Task: estimate the PBEsol + Boltzmann transport with a constant mean free path result for ZrRu2 (P6_3/mmc) (r2SCAN-relaxed structure) (remark: not checked against measurements).
Answer: Δρ⊥/ρ0 (orbital, averaged over three axes, Bλ = 100 T·nm) 4.3 %, Δρ⊥/ρ0 (orbital, averaged over three axes, Bλ = 1000 T·nm) 83 %, orbital LMR at B × MFP = 100 T nm (mean of three axes) 2.1 % and orbital LMR at B × MFP = 1000 T nm (mean of three axes) 27 %

Q: What does r²SCAN give for W substituting for Ti at the (011) twin boundary in C54 TiSi2 (one solute atom per 1.13 nm², with a the shortest axis and c the longest) (remark: not checked against measurements)?
A: The Rice-Wang change in cleavage work per impurity atom (negative when embrittling), impurity at its minimum-energy site on either cleaved surface is -0.10 eV, the areal change in separation energy caused by the solute, for the most favorable site on either fracture surface is -0.01 J/m^2 and the ΔE_seg,surf vs substitutional site in bulk TiSi2, most stable site on either fracture surface, negative if bound is -0.01 eV.

Q: What does LDA give for NdGaO3 (Pnma)?
A: The static dielectric constant ε0 (at 0 K) is 19.7.

Task: estimate the RPBE//rev-vdW-DF2 result for CpH(ads) on Ru(0001) (remark: the same calculation in rev-vdW-DF2 missed its lab check).
Answer: adsorption energy (negative values indicate binding) -0.87 eV and formation energy relative to CH4(g) and H2(g) 5.63 eV

Q: What does HISS give for the vacancy–vacancy complex (Vac_{In}–Vac_{O}) in InGaZnO4 (P2/m) (In and O sites in an ordered cation arrangement, the In site with 6 O neighbours (mean distance 2.19 Å), the O site with 3 In + 1 Zn (mean distance 2.12 Å), net moment of 1 μB in charge state 0 and 0 μB in charge state -1)?
A: The configuration-coordinate difference ΔQ between the q = 0 and q = -1 equilibrium geometries is 3.13 amu^½ Å and the largest atom displacement on changing charge state, 0/-1 is 0.20 Å.

Q: What does r²SCAN give for Mo (Im-3m) (shear plane (110), shear direction [001], remaining stresses zero)?
A: The Mo–Mo distance for the most elongated Mo–Mo neighbor pair under 17.5% shear strain is 3.019 Å, the Mo–Mo distance for the most elongated Mo–Mo neighbor pair under 21% shear strain is 3.088 Å, the Mo–Mo distance for the most elongated Mo–Mo neighbor pair under 24.5% shear strain is 3.155 Å, the Mo–Mo distance for the most elongated Mo–Mo neighbor pair under 28% shear strain is 3.222 Å, the Mo–Mo distance for the most elongated Mo–Mo neighbor pair under 31.5% shear strain is 3.289 Å and the Mo–Mo distance for the most elongated Mo–Mo neighbor pair under 35% shear strain is 3.357 Å.

Task: estimate the harmonic transition-state theory on RPBE//rev-vdW-DF2 result for H atom transfer from adsorbed CH3NH to the Si-terminated (112) surface of tetragonal MoSi2, leaving CH2NH*.
Answer: log10(k1/s⁻¹), forward step, T = 200 °C -1.7, log10(k1/s⁻¹), forward step, T = 300 °C 0.6, log10(k1/s⁻¹), forward step, T = 400 °C 2.2 and log10(k_rev/s⁻¹) at 300 °C, per site at unit coverages 5.2

Q: What does PBEsol on r²SCAN+rVV10 geometries give for a free-standing (010) slab of polar orthorhombic (Pca21) Hf0.5Zr0.5O2 with 6 cation layers (polar axis [001], Hf planes alternating with Zr planes, NH-for-O substitution at a coverage of 1 per 27 Å² on each surface) (remark: not checked against measurements)?
A: The γ_surf (mean of both faces, relative to the crystal and free NH3 and H2O at 0 K) is 2.55 J/m^2, the energy with respect to the bulk monoclinic (P21/c) phase and isolated NH3 and H2O molecules at 0 K is 760.1 meV per cation, the bulk energy difference ΔE, parent phase minus monoclinic (P21/c) phase is 55.2 meV per cation and the energy per O-to-NH exchange on the clean film by reaction with NH3 and loss of H2O (products minus reactants) is 1.237 eV.

Task: estimate the LAK on r²SCAN geometries result for an O atom (bonded to 1 Ga and 2 Zn; 3.28 Å from the defect) at an O vacancy holding one H (charge -1; as H on metal; the missing O was bonded to 1 Ga and 3 Zn; nearest metals Zn at 1.4 Å, Zn at 1.9 Å, Zn at 2.0 Å, Ga at 2.3 Å and Zn at 3.3 Å) in amorphous oxide of Ga and Zn in the atomic ratio 1:5 (remark: such values missed their lab check; a learned potential made the glass; it may ionize in a larger cell; metals trap two of the electrons, and in HSE06 such forms are almost never as stable as charge +1).
Answer: ¹⁷O quadrupolar coupling constant C_Q 5.02 MHz

Task: estimate the HISS result for the Cl dopant at the O site of amorphous In-Ga-O with cation ratio In:Ga = 1:2 (oxygen site, original nearest neighbors: Ga 1.82 Å, In 2.10 Å, In 2.21 Å) (remark: a learned potential made the glass; not checked against measurements; one site in one model).
Answer: energy change on filling the oxygen vacancy from ½Cl2 (charge 0 before and +1 after, Fermi level at the conduction band edge, negative if favourable) -1.86 eV and energy change on filling the oxygen vacancy from ½Cl2 (charge +2 before and +1 after, Fermi level at the conduction band edge, negative if favourable) -3.18 eV

Task: estimate the RPBE//rev-vdW-DF2 result for the reaction Al(C2H5)(Cp)* → Al(C2H5)* + (Cp)* on Al-terminated Al3Ti(110) (remark: the saddle has no imaginary mode on a rigid slab).
Answer: activation energy (Ea) relative to the adsorbed reactant state 0.16 eV

Task: estimate the RPBE ΔSCF on r²SCAN+rVV10 geometries result for a W atom (in F5W; bonded to 5 F, and to Ni of the surface) of reacted WF6 (split into F5W (on Al and Ni) and F (on Al)) on pristine NiAl(110) (coverage 1.08 × 10¹⁴ cm⁻²) (remark: not checked against measurements; other products may be lower; less sure for a transition metal in a compound).
Answer: W 4f7/2 binding energy shift relative to W bonded to 6 F in gas-phase WF6, with the work function of the adsorbate-free surface added -7.12 eV

Q: What does a collision-limit estimate on CCSD(T)//PBE0-D3(BJ) give for the gas-phase reaction Zr(OH)3 → Zr(OH)2 + OH (remark: not checked against measurements; a ground state's spin is unsure)?
A: The upper limit of log10 k∞ (k∞ in s⁻¹) at 200 °C is -44.4, the upper limit of log10 k∞ (k∞ in s⁻¹) at 300 °C is -33.8 and the upper limit of log10 k∞ (k∞ in s⁻¹) at 400 °C is -26.4.

Q: What does transition-state theory on rev-vdW-DF2//r²SCAN+rVV10 give for H2 adsorbed on a full inhibitor layer of butyl(dimethylamino)dimethylsilane (bound by SiMe2(nBu)(NMe2) + H* → SiC6H15* + C2H7N; 0.7 per nm²) on methylated amorphous SiO2 with 2.8 Si-CH3/nm² and 1.4 OH/nm² (model of SiOCH) (1.45 nm² surface unit cell, gas-phase pressure of 10 Pa) (remark: r2SCAN+rVV10 missed its lab check on layers' densities and losses; one patch of a glass that a learned potential made; the slab may have a lower form)?
A: The common logarithm of the fraction of sites occupied by the intact molecule at equilibrium at 250 °C, disregarding reactions is -5.9.

Q: What does PBE0-D3(BJ)/SMD//B3LYP-D4 give for the aqueous cleavage of the Si-O bond of SiF2-O in the ring SiF2O(SiH2O)2 (a cluster model of strained SiO2) by water (helped by H3PO4) (extra explicit waters: 3, etchant: 1 M, mechanism: associative) (remark: this method missed its lab check; the change with temperature is unreliable)?
A: The log10 of the Eyring rate constant per bond (s⁻¹) at 80 °C and 1 M etchant is 3.3 and the log10 of the Eyring rate constant per bond (s⁻¹) at 160 °C and 1 M etchant is 3.1.

Q: What does RPBE on rescaled rev-vdW-DF2 geometries give for B diffusion from a deeper to a shallower site at Co/Si-terminated CoSi(100) (1.3 B atoms/nm², from the most stable subsurface site within 2.15 Å of the surface to the most stable surface site) (remark: not checked against measurements; a host atom moved far off its site; metastable, as a structure with a displaced host atom lies lower)?
A: The energy barrier for the entire pathway, neglecting zero-point vibrational energy is 0.28 eV.

Q: What does r²SCAN+rVV10 give for HfCl4 adsorbed on a full inhibitor layer of aniline (bound by aniline + OH* → C6H6N* + H2O; 2.7 per nm²), less one molecule per cell, on amorphous MoO3 with 4.1 OH per nm² (a model of molybdenum's native oxide) (1.46 nm² cell) (remark: not checked against measurements; one patch of a glass that a learned potential made)?
A: The ΔE_ads for the molecularly adsorbed state (negative = stable) is -1.37 eV.

Q: What does optB88-vdW//rev-vdW-DF2 give for the surface reaction CCHCO_ads → CHC_ads + CO_ads over Ir(211) (remark: the same calculation in rev-vdW-DF2 missed its lab check)?
A: The activation energy (Ea) relative to the adsorbed reactant state is 0.39 eV.

Task: estimate the RPBE on rescaled rev-vdW-DF2 geometries result for inward H diffusion at Cu(111) (2.0 H/nm², most stable site at depth ≤ 2.15 Å → most stable site at 2.15–4.3 Å depth).
Answer: energy barrier for the entire pathway, neglecting zero-point vibrational energy 0.33 eV

Q: What does RPBE give for a near-interface Si dangling bond with three O neighbours in SiO2/Si(001) (model 3) (3.6 Å into the amorphous SiO2 from interface 2, total charge 0, reaction: Si-H + HF → Si-F + H2) (remark: one path at one site in one model; more than one step, with one saddle converged; not checked against measurements)?
A: The ETS − EIS is 1.56 eV and the reverse activation energy is 2.41 eV.

Task: estimate the RPBE//r²SCAN+rVV10 result for the etch step (*Si)GeH2F + HCl(g) → *SiH + GeH2ClF(g) (HCl breaking the last Ge-Si back bond) on H-terminated Si(111) (one H per surface Si atom) (1.15 nm² surface cell) (remark: r2SCAN+rVV10 missed its lab check on barriers).
Answer: activation energy from the adsorbed state 1.76 eV, ETS (relative to separated reactants) 1.70 eV and energy barrier for the back reaction from the adsorbed product complex 2.07 eV

Q: What does r²SCAN give for an O atom (bonded to 3 In and 1 Zn; 3.49 Å from the defect) at an O vacancy holding one H (charge -1; as H on metal; the missing O was bonded to 3 In and 1 Zn; nearest metals In at 1.9 Å, Zn at 2.3 Å, In at 2.3 Å, In at 2.5 Å and In at 3.7 Å) in amorphous InGaZnO_x (In/Ga/Zn molar ratio 5/1/3) (remark: such values missed their lab check; a learned potential made the glass; it may ionize in a larger cell; metals trap two of the electrons, and in HSE06 such forms are almost never as stable as charge +1)?
A: The ¹⁷O quadrupolar coupling constant C_Q is 2.16 MHz and the electric field gradient asymmetry parameter is 0.70.

Task: estimate the LAK on r²SCAN geometries result for an O atom (bonded to 1 In and 2 Zn; to 2 In and 2 Zn without the defect; 2.96 Å from the defect) at an O vacancy (charge +2; the missing O was bonded to 1 In, 1 Ga and 1 Zn; nearest metals Zn at 2.4 Å, Ga at 2.7 Å, In at 2.8 Å, Zn at 3.2 Å and Zn at 3.3 Å) in amorphous InGaZnO_x (In/Ga/Zn molar ratio 5/1/6) (remark: such values missed their lab check; a learned potential made the glass).
Answer: ¹⁷O quadrupolar coupling constant C_Q 3.35 MHz

Q: What does transition-state theory on HSE06-D3(BJ)//r²SCAN+rVV10 give for the reaction Mo(CO)6 → Mo(CO)5* + CO on Si0.5Ge0.5(100)-(2×1), with one H on each dimer atom (1.22 nm² cell, gas at 10 Pa) (remark: r2SCAN+rVV10 missed its lab check on sticking probabilities; one random arrangement of the alloy)?
A: The log10 of net reaction events per site per second at 150 °C, disregarding competing reactions is -9.0, the log10 of net reaction events per site per second at 250 °C, disregarding competing reactions is -7.1, the log10 of net reaction events per site per second at 350 °C, disregarding competing reactions is -5.8 and the log10 of net reaction events per site per second at 450 °C, disregarding competing reactions is -4.8.

Q: What does r²SCAN give for an O atom (bonded to 2 Ga and 1 Zn; 3.92 Å from the defect) at interstitial H (charge +1; as a hydroxyl; nearest metals Ga at 2.4 Å, Zn at 2.5 Å, Zn at 2.5 Å, Zn at 2.6 Å and Zn at 2.8 Å) in amorphous oxide of Ga and Zn in the atomic ratio 1:2 (remark: such values missed their lab check; a learned potential made the glass; includes a lasting rearrangement of the glass)?
A: The ¹⁷O quadrupolar coupling constant C_Q is 5.43 MHz and the electric field gradient asymmetry parameter is 0.02.

Task: estimate the ωB97M-V//ωB97X-D3(BJ) result for gaseous B(SiCl3)Cl (name: chloro(trichlorosilyl)boron) (remark: not checked against measurements).
Answer: adiabatic ionization potential 7.15 eV

Task: estimate the RPBE//rev-vdW-DF2 result for Al(CH3)/Rh(211) (surface cell area 1.07 nm²) (remark: not checked against measurements).
Answer: E_f per adsorbate at 0.9 nm⁻² (average, referenced to Al(s), CH4(g) and H2(g)) -1.48 eV, E_f per adsorbate at 3.7 nm⁻² (average, referenced to Al(s), CH4(g) and H2(g)) -1.40 eV, E_f per adsorbate at 5.6 nm⁻² (average, referenced to Al(s), CH4(g) and H2(g)) -1.18 eV, E_f per adsorbate at 7.5 nm⁻² (average, referenced to Al(s), CH4(g) and H2(g)) -0.96 eV, E_f per adsorbate at 8.4 nm⁻² (average, referenced to Al(s), CH4(g) and H2(g)) -0.88 eV and E_f per adsorbate at 9.4 nm⁻² (average, referenced to Al(s), CH4(g) and H2(g)) -0.76 eV

Q: What does RPBE on r²SCAN geometries give for a PKA on the N sublattice of Si3N4 (β-phase Si3N4, 20.6 eV primary knock-on atom from a site off the C3 axes, 3-fold coordinated by Si, 182-atom simulation cell at 0 K, launched in the [-0.17 0.03 0.14 1] direction, 56° from head-on with a bonded neighbour, aimed to miss the Si atom 1.0 Å ahead by 1.4 Å, one run) (remark: not checked against measurements)?
A: The E_stored (relaxed defect configuration) is 9.27 eV.

Task: estimate the rev-vdW-DF2//r²SCAN+rVV10 result for the reaction CH3* + H* → CH4(g) (recombinative desorption) at two bonded surface atoms (Ga-CH3 and P-H) on otherwise clean In0.5Ga0.5P(110) surface (1.36 nm² surface cell) (remark: r2SCAN+rVV10 missed its lab check on barriers; a higher saddle may lie on the way; one random arrangement of the alloy).
Answer: activation energy 1.68 eV and reverse barrier height with respect to the products in their adsorbed state 1.83 eV

Task: estimate the r²SCAN result for wurtzite Al0.67Sc0.33N with Y on 8.33% of the cation sites ((0001) film at -3% biaxial strain, one quasi-random Al28Sc16Y4N48 cell, uniform polarization reversal through the layered hexagonal structure) (remark: not checked against measurements).
Answer: polarization reversal barrier 426.5 meV per formula unit and ΔE(reversed − initial), same dopant site occupancy 6.7 meV per formula unit

Q: What does one-shot HSE06 on r²SCAN+rVV10 orbitals and geometries give for a free-standing (001)-cut membrane of rutile-structured TiO2 (P42/mnm) comprising 10 cationic layers ((2×2) cell, NH-for-O substitution at a coverage of 4 per 84 Å² on each side) (remark: this method missed its lab check; sensitive to the arrangement of H; the k-mesh can miss a band edge)?
A: The average bulk-referenced IP of the two surfaces is 6.32 eV.

Q: What does optB86b-vdW on r²SCAN geometries give for Co interstitial migration in Nb (Im-3m) (remark: the same calculation in r2SCAN missed its lab check)?
A: The E_saddle,max − E_sub is 2.14 eV.